Computed values

r2SCAN run on amorphous InGaZnO4 of low density (5.53 g/cm³), O atom (bonded to 1 In and 2 Ga; 2.95 Å from the defect) at interstitial H (charge -1; as H on metal; nearest metals Ga at 1.6 Å, Zn at 1.7 Å, Ga at 3.1 Å, Ga at 3.1 Å and Ga at 3.1 Å) (remark: not checked against measurements; a learned potential made the glass; usually not the lowest form at this charge; without the cell's charged background, about 0.2 eV higher per unit of positive charge; with the core hole its sign may differ) finished: O 1s BE shift (initial state only) vs. mean O BE of the defect-free film = -0.39 eV, initial-state contribution to the O 1s binding energy shift, referenced to the same atom with no defect present = -0.17 eV
rev-vdW-DF2 run on a 4-atom Mn cluster on monolayer MoS2, lowest form found, unreacted with the surface (remark: the same calculation in r2SCAN+rVV10 missed its lab check; rests on an intact structure that is metastable against reacting with the surface; its magnetic state differs between methods) finished: binding energy per atom relative to isolated adatoms (positive = bound) = 1.05 eV, dissociation energy for loss of one atom as an isolated adatom = 1.69 eV, per-atom atomization energy of the supported cluster, to free atoms and the bare surface = 2.03 eV, fragmentation energy, N → 2 + 2 atoms, both fragments adsorbed = 2.08 eV
RPBE//r2SCAN+rVV10 run on clean InAs(111)B-2×2, reaction H2S(g) → SH* + H* (dissociative adsorption) at two atoms of one trimer (bare As and bare As), 1.92 nm² cell (remark: r2SCAN+rVV10 missed its lab check on barriers) finished: E_a (relative to the adsorbed state) = 1.39 eV, energy of the transition state above the separated reactants = 1.55 eV, ΔE‡_overall, largest rise from any state to a subsequent one = 1.55 eV
PBEsol run on wurtzite GaN with 33.3% Zn and 16.7% Ta on the cation sublattice, zero stress, one Ga24Zn16Ta8N48 SQS supercell, best unconstrained minimum-energy path found for switching 48 f.u. (remark: not checked against measurements) finished: transition-state energy for polarization switching, relative to the initial polar state = 52.3 meV per formula unit
optB88-vdW//r2SCAN+rVV10 run on bare Cu(111), reaction Hf(NMe2)4 → C8H23HfN4* + H* (by C-H scission; Hf(NMe2)4 = tetrakis(dimethylamido)hafnium) at a full inhibitor layer of iodoethane (bound by EtI → C2H5* + I*; 2.7 per nm²), less one molecule per cell,, 1.48 nm² cell (remark: not checked against measurements) finished: reaction energy with the products still adsorbed, referenced to the separated reactants = -0.53 eV
ωB97M-V//r2SCAN+rVV10 run on amorphous SiO2 with 4.1 OH per nm², reaction O-H* + HfI4 → O-HfI3* + HI at a full inhibitor layer of acetic acid (bound by AcOH + OH* → C2H3O2* + H2O; 3.4 per nm²), 1.45 nm² cell (remark: not checked against measurements; one patch of a glass that a learned potential made; the slab has a lower form) finished: reaction energy with the products still adsorbed, referenced to the separated reactants = -1.39 eV, net reaction energy with reactants and products at infinite separation = -0.86 eV
rev-vdW-DF2 run on surface decomposition of SiCl3CH3* to SiCl2CH3* + Cl* on the Si termination of Mo3Si(110) finished: Si-Cl bond length in the transition state (breaking bond) = 2.24 Å, absolute value of the transition-state imaginary frequency, frozen slab = 54 cm-1, net Bader charge of the adsorbate at the transition state = -0.31 e, ZPE correction to the forward barrier = -0.03 eV
B2GP-PLYP-D3(BJ)//ωB97X-D3(BJ) run on gas-phase electron-impact dissociative ionization TaCl5(C2H4) + e⁻ → C2H4⁺ + TaCl5 + 2e⁻ (remark: not checked against measurements) finished: E_th (thermochemical, 0 K) = 10.63 eV
r2SCAN run on an O vacancy with added 2 H near the interface of amorphous HfO2 on amorphous In3GaZn2O8, 2.9 Å into the amorphous In3GaZn2O8 from interface 1 (remark: one site in one model; includes a wider rearrangement of the stack; a lower structure may be missing; the passivant doesn't stay bonded at the defect; not checked against measurements) finished: binding energy (positive if bound) relative to 2 separate atoms of interstitial H 6.3 Å into the amorphous In3GaZn2O8, Fermi level at the VBM of amorphous In3GaZn2O8 = -0.87 eV, dissociation energy into 2 separate interstitial H atoms 6.3 Å into amorphous In3GaZn2O8 (positive if bound), Fermi level at midgap in amorphous In3GaZn2O8 = -0.87 eV
transition-state theory on optB88-vdW//r2SCAN+rVV10 run on amorphous Ta2O5 surface bearing 4.7 OH groups per nm², HfCl4 adsorbed on a full inhibitor layer of trimethoxy(propyl)silane (bound by Si(nPr)(OMe)3 + H* → SiC5H13O2* + CH4O; 1.6 per nm²), less one molecule per cell,, in-plane cell area 1.27 nm² (remark: not checked against measurements; one patch of a glass that a learned potential made; the slab has a lower form; with estimated vibrations) finished: Arrhenius desorption activation energy of the intact molecule at 250 °C = 1.73 eV, log10[k_des,mol (s⁻¹)] at 150 °C = -1.9, log10[k_des,mol (s⁻¹)] at 250 °C = 2.1, log10[k_des,mol (s⁻¹)] at 350 °C = 4.7
r2SCAN run on L12 scandium trialuminide, yttrium at the aluminum position (remark: not checked against measurements) finished: Ω_rel = 20.1 Å3, (dE_f/dε_∥)_min over orientations, (001) biaxial strain, tension positive = -200 meV/%, upper bound over defect orientations of the formation energy change per unit tensile biaxial strain in the (001) plane = -181 meV/%, rate of change of the formation energy with uniaxial-stress tensile strain along [100], lowest value over orientations = -83 meV/%, highest slope of formation energy vs. tensile strain among defect orientations, uniaxial stress along [100] = -67 meV/%
harmonic transition-state theory on optB88-vdW//rev-vdW-DF2 run on bond cleavage in TaI5* yielding TaI4* + I* on ε-TaN(10-11) terminated by N atoms (remark: the same calculation in rev-vdW-DF2 missed its lab check on barriers; it probably has a faster way to split; no saddle, as the path falls straight to the products; a reactant or product has no intact minimum; further bonds break past the saddle) finished: log10 of the reverse rate constant in s⁻¹ at 300 °C, per site at unit coverages = -3.0
LAK run on NbIr3 in Pm-3m, r2SCAN structure finished: ρ₀ × λ, isotropic constant electron mean free path = 13.5 ×10⁻¹⁶ Ω m²
r2SCAN+rVV10 run on α-Al2O3(0001)-supported Re_5 cluster (bare support), most stable structure that is 3D or stands on the surface finished: shortest Re-Re internuclear distance in the cluster = 2.28 Å, nearest-neighbor distance to a surface O atom = 2.10 Å, net atomic charge summed over the cluster, Bader method = -0.02 e, μ_spin(cluster), Hirshfeld = 0.8 Bohr magnetons, metal–support adhesion energy of the whole cluster, with the free cluster held in its adsorbed shape (positive if bound) = 7.42 eV
LDA on PBEsol geometries run on cobalt monosilicide in P213, randomly distributed substitutional C on Si sites, c = 12.0/100 per lattice site, or 24% relative to Si sites only (remark: many defects may have changed form on relaxing; not fully relaxed) finished: density of states at the Fermi level = 0.30 states/(eV atom)
RPBE//rev-vdW-DF2 run on MoO2Br2(ads) → MoO2Br(ads) + Br(ads) on Mo(110) at a C2H5 precoverage of 3.6 nm⁻², slab cell with a surface area of 1.12 nm² (remark: the layer rearranges into a higher form than its reference, and a lower one may exist; the barrier may be too high, as the path starts above the reactants' lowest state; the saddle has no imaginary mode on a rigid slab) finished: energy barrier for the surface reaction from the adsorbed initial state = 0.83 eV
HSE06 on r2SCAN geometries run on amorphous In-Ga-Zn oxide (In:Ga:Zn = 1:4:1), O atom (neighbours Ga at 1.86 Å (which has 4 O), Zn at 2.05 Å (4 O), Zn at 2.10 Å (5 O), Ga at 2.14 Å (5 O); 5.52 Å from the defect) at an O vacancy holding one H (charge 0; as H on metal; the missing O was bonded to 2 Ga; nearest metals Ga at 1.8 Å, Ga at 2.5 Å, Zn at 2.7 Å, Ga at 2.8 Å and Zn at 3.0 Å) (remark: a learned potential made the glass; this form is never the stable one in HSE06) finished: s contribution to the local spin moment in the PAW sphere = 0.007 electrons, α minus β p-electron population in the atom's PAW sphere = 0.070 electrons
harmonic transition-state theory on optB88-vdW//rev-vdW-DF2 run on the reaction AlI2* → AlI* + I* on Al-terminated Al3Ta(110) (remark: the same calculation in rev-vdW-DF2 missed its lab check on barriers; the surface itself rearranges) finished: log10 of the reverse rate constant in s⁻¹ at 300 °C, per site at unit coverages = 12.6
RPBE run on Ni in Fm-3m, Zn on Ni's site finished: site-projected magnetic moment at the solute, μ_solute = -0.1 Bohr magnetons, change in total magnetic moment due to the defect = -1.7 Bohr magnetons
rev-vdW-DF2 run on otherwise H-covered Si(001)-2×1, band of the Ge-Cl stretch of Cl bonded to Ge (one mode per cell) at the reacting site after the step SiH2Cl2(g) → SiH2Cl* + Cl* (at neighbouring atoms of two dimers in one row (bare Ge and bare Ge)), 2.4 nm² cell (remark: not checked against measurements; the product may have lower forms) finished: integrated IR absorption intensity per cell, polarised along the surface normal = 11 km/mol
r2SCAN-D4//ωB97X-D3(BJ) run on production of CF3⁻ plus In(CF3)2 by dissociative attachment of a free electron to vapor-phase In(CF3)3 (remark: not checked against measurements) finished: E_th (thermochemical, 0 K) = 0.67 eV
ωB97M-V//ωB97X-D3(BJ) run on gas-phase TiCl4⁺ production via e⁻ + TiCl4(AsH3) → TiCl4⁺ + AsH3 + 2e⁻ (remark: not checked against measurements) finished: E_th (thermochemical, 0 K) = 11.33 eV
RPBE//rev-vdW-DF2 run on reaction Ru(C2H5)Cp(CO)2* → Ru(cyclo[CCHCHCHCH])(C2H5)(CO)2* + H* on Ru(0001) precovered with 5.0 O per nm², slab cell with a surface area of 1.59 nm² (remark: the reactant is unbound in this method, so this means little) finished: energy barrier for the surface reaction from the adsorbed initial state = 0.69 eV
HSE06-D3(BJ)//r2SCAN+rVV10 run on amorphous Si3N4 with 4.3 NH2 and 4.3 NH per nm², reaction [C2H3O2]* + MoO2(acac)2 → acac* + [C2H3O2]MoO2(acac) (MoO2(acac)2 = bis(acetylacetonato)dioxomolybdenum) at a full inhibitor layer of acetic acid (bound by AcOH + NH2* → C2H3O2* + NH3; 4.3 per nm²), 1.16 nm² cell (remark: not checked against measurements; its edge-sharing tetrahedra may be unusually reactive; one patch of a glass that a learned potential made; the slab has a lower form) finished: reaction energy with the products still adsorbed, referenced to the separated reactants = 1.30 eV, net reaction energy with reactants and products at infinite separation = 0.67 eV
DD-RSH-CAM run on alpha-diarsenic tritelluride, magnesium in an interstitial position finished: nearest-neighbour Mg–Te distance, charge state +2 = 2.89 Å
r2SCAN-D4/SMD//B3LYP-D4 run on HF-induced splitting of In(OH)2(H2O)-PH2 (InP model cluster) at its In–P bond under aqueous conditions, no further explicit waters, etchant at 1 mol/L, a path on which the metal first binds the new group (remark: this method missed its lab check; includes the metal's uptake of water; the metal may hold too few waters) finished: relative free energy of the product complex (PC) at 25 °C, with the sum of the isolated reactants set to zero = 2.0 kJ/mol
a collision-limit estimate on ωB97M(2)//PBE0-D3(BJ) run on gas-phase reaction [GaPh3]2 → 2 GaPh3 (remark: not checked against measurements; the dimer is a loose pair; at the collision or kT/h limit) finished: upper limit of log10 k∞ (k∞ in s⁻¹) at 200 °C = 13.0
ωB97M-V/SMD//B3LYP-D4 run on first transition state in the aqueous cleavage of the Si-O bond of Si(CH2NH2)(OH)2-OSiH3 (a cluster model of a low-k film or a silane's monolayer) by water (helped by H3PO4), 3 further explicit waters, etchant at 1 mol/L, associative path; at this point: Si-O forms finished: Wiberg bond index (WBI) for the Si-O bond to the departing group = 0.65, partial charge on the central Si from IAO population analysis = 1.80 e, partial charge on the leaving oxygen from intrinsic atomic orbital analysis = -1.03 e, WBI(Si–O, forming) = 0.21
RPBE on r2SCAN geometries run on titanium monoaluminide in P4/mmm, slip by 1/2[1-10] on the (111) plane (remark: not checked against measurements) finished: γ_usf, relaxed parallel as well as perpendicular to the slip plane = 493 mJ/m²
r2SCAN run on O vacancy with added H near the interface of SiO2 on the polar faces of 4H-SiC, 0.9 Å into a-SiO2 from interface 1 (a-SiO2 on Si-face (0001) 4H-SiC) (remark: one site in one model; not checked against measurements) finished: binding energy of H relative to a free H atom (positive if bound), charge state +1 before and after binding = 4.01 eV, binding energy with respect to free atomic hydrogen (positive when bound) for E_F at the valence band edge of 4H-SiC = 3.45 eV
optB88-vdW//rev-vdW-DF2 run on CHNH2 adsorbed on Al-terminated RuAl(100) (remark: the same calculation in rev-vdW-DF2 missed its lab check) finished: ΔE_form with CH4, NH3 and H2 gases as the energy reference = 1.45 eV
r2SCAN+rVV10 + harmonic transition-state theory on rescaled rev-vdW-DF2 geometries and vibrations run on H out-diffusion at the Al/Ni-terminated NiAl(110) surface, H coverage 1.4 atoms/nm², from the most stable site at 2.15–4.3 Å depth to the most stable subsurface site up to 2.15 Å deep, tunneling neglected (remark: not checked against measurements) finished: rate constant at 200 °C expressed as log₁₀(k/s⁻¹) = 8.1, rate constant at 300 °C expressed as log₁₀(k/s⁻¹) = 9.0, rate constant at 400 °C expressed as log₁₀(k/s⁻¹) = 9.6